First-principles data

Calculations on F-doped 2H-WSe2 (P63/mmc, 6.25% of Se sites substituted, 2.0×10²¹ cm⁻³) (bulk layered crystal, periodic array of neutral dopants, at the undoped r2SCAN+rVV10 lattice, site symmetry m, no spin-orbit coupling) with LAK on r2SCAN+rVV10 geometries (remark: not checked against measurements; another form is close in energy, and other methods may prefer it) yield a share of the conduction band edge on F of 2.1 % and a spin splitting of the conduction band edge (minority minus majority) of 0.001 eV.